DFT results

compound & symmetry & case & functional & workfunction [eV] \\
\hline
SrMgAgSn$_{2}$ & I-4m2, tetragonal & (1 0 0) slab, 6.9 Å thick layer & BEEF-vdW & 3.84 \\